Computed values

hafnium metal (P6₃/mmc), F in an interstitial position (Fᵢ), in 1 bar HF + 1 bar H₂, provided no compound precipitates
functional: RPBE on rescaled r2SCAN geometries
remark: not checked against measurements; beyond the dilute limit, so only a formal value
log10 of the fluorine solubility (atoms per host atom) at 100 °C: 0.5
log10 of the fluorine solubility (atoms per host atom) at 400 °C: -1.7

Cl-for-O substitution in amorphous In-Ga oxide with 1 In to every 2 Ga, site-averaged
functional: HISS + transition-state theory with r2SCAN prefactors
remark: a learned potential made the glass; not checked against measurements; a lower hop is often missed; one hop doesn't show how mobile it is
decimal logarithm of the per-second rate for Cl hopping to another site over the lowest barrier, charge +1, at 100 °C: -15.2
decimal logarithm of the per-second rate for Cl hopping to another site over the lowest barrier, charge +1, at 250 °C: -6.9
decimal logarithm of the per-second rate for Cl hopping to another site over the lowest barrier, charge +1, at 400 °C: -2.3

germanium (100) surface (2×1) whose dimers each carry one hydrogen atom and one SH group, with all the groups on the same side of the row, Hf atom (in Cl3Hf; bonded to 3 Cl, and to 2 S of the surface) of the adsorbed product of the step S-H* + HfCl4 → S-HfCl3* + HCl, 0.78 nm⁻² coverage
functional: PBEsol ΔSCF on r2SCAN+rVV10 geometries
remark: its lab check passed, but had no case like this; its calibration, in a metal, may not carry over; the product may have lower forms; less sure, as electrons probably drifted into a level that the hole pulls down; less sure for a transition metal in a compound
Hf 4f7/2 BE (vs. E_vac of the adsorbate-free surface, one-point calibration to experiment): 21.33 eV

amorphous SiO2 with 4.1 OH per nm², band of the Si-O stretch of OH bonded to Si (mixed with the motion of the slab's own bonds; the higher in wavenumber of 2 such; 4 modes per cell) at the reacting site before the step O-H* + O-MoOCl3* → (O)2MoOCl2* + HCl (earlier: MoOCl4 binds at O-H and loses Cl as HCl), 1.5 nm² cell
functional: r2SCAN+rVV10
remark: one small patch, and a learned potential made the glass
average length of the stretching bonds: 1.601 Å
Cartesian force constant of the bonded pair projected onto the bond axis: 30.9 eV/Å²
weight of the assigned motion in the band: 52 %